Calculated properties

Formula; Space group; Case; Functional; Remark; Result
Ta-Au-Al compound Ta₂AuAl; I4/mmm, #139; (100) surface plane, 3.9 Å film; DFT-r2SCAN; -; "mean nearest-neighbour distance 2.672 Å; film thickness (nucleus to nucleus) 1.922 Å; closest atom–atom distance 2.658 Å"
W-Ru-Ir-Cu compound W₂RuIr₄Cu; P3m1, #156; (112̄0) surface plane, 5.5 Å film; r²SCAN+SOC; -; D(E) averaged from about 0.2 eV below to about 0.2 eV above EF 1.012 states/eV per atom
AgBiSBr₂; Cmcm, #63; neutral Bi on the Ag site, 30-atom cell, from the pure elements; DFT-r2SCAN; doubtful: it includes the strain energy of another functional's geometry; E_form 1.69 eV
CsGaSe2; C2/c; Si substituting for Ga, 1 in 8; DFT-PBEsol; -; "theoretical maximum bandgap in the neighbourhood of the Fermi energy 2.155 eV; theoretical E_LUMO − E_HOMO 0.000 eV"